First-principles data

* Ga1 N1, defect pair of phosphorus at the nitrogen position and lithium at the gallium position, charge -1, spin 1/2, about C3v symmetry, nucleus: Ga with 4 N at 1.89 to 1.97 Å, 3.62 Å from the atom with the most spin, mean of 6 alike: HSE (remark: the isotropic part lacks core polarization) smallest-magnitude principal value of the ⁶⁹Ga hyperfine tensor -12.5 MHz, ⁶⁹Ga A-tensor eigenvalue of intermediate magnitude -13.0 MHz, largest-magnitude principal value of the ⁶⁹Ga hyperfine tensor -13.5 MHz
* Ga1 P1, defect pair of sulfur at the phosphorus position and nitrogen at the phosphorus position, charge 0, spin 1/2, about Cs symmetry, nucleus: Ga with 4 P at 2.36 to 2.37 Å, 7.33 Å from the atom with the most spin: HSE (remark: this charge is never the stable one; rough, as it's sensitive to the k-mesh; the isotropic part lacks core polarization) smallest-magnitude principal value of the ⁶⁹Ga hyperfine tensor 84.2 MHz, ⁶⁹Ga A-tensor eigenvalue of intermediate magnitude 85.4 MHz, largest-magnitude principal value of the ⁶⁹Ga hyperfine tensor 91.5 MHz
* zinc-blende GaAs (space group F-43m), Zn on Ga's site next to a vacancy of As, charge +1, spin 1/2, about Cs symmetry, nucleus: Ga with 3 As at 2.45 to 2.46 Å, with the most spin: HSE (remark: this charge is never the stable one; the isotropic part lacks core polarization) smallest-magnitude principal value of the ⁶⁹Ga hyperfine tensor 760 MHz, ⁶⁹Ga A-tensor eigenvalue of intermediate magnitude 761 MHz, largest-magnitude principal value of the ⁶⁹Ga hyperfine tensor 972 MHz
* β-Ga2O3, defect pair of lithium at the gallium position and iron at the gallium position, charge 0, spin 5/2, on the Ga site with 4 O at a mean 1.84 Å and the Ga site with 6 O at a mean 2.00 Å, about C1 symmetry, nucleus: Ga with 6 O at 1.93 to 2.07 Å, 4.68 Å from the atom with the most spin: HSE (remark: the isotropic part lacks core polarization) smallest-magnitude principal value of the ⁶⁹Ga hyperfine tensor -12.9 MHz, ⁶⁹Ga A-tensor eigenvalue of intermediate magnitude -13.2 MHz, largest-magnitude principal value of the ⁶⁹Ga hyperfine tensor -13.7 MHz
* rutile SnO2 (space group P42/mnm), Ga on Sn's site next to Nb on Sn's site, charge +1, spin 1/2, about Cs symmetry, nucleus: Ga with 5 O at 1.91 to 2.17 Å, part of the defect, 2.17 Å from the atom with the most spin: HSE (remark: the isotropic part lacks core polarization) smallest-magnitude principal value of the ⁶⁹Ga hyperfine tensor -32.3 MHz, ⁶⁹Ga A-tensor eigenvalue of intermediate magnitude -34.0 MHz, largest-magnitude principal value of the ⁶⁹Ga hyperfine tensor -35.7 MHz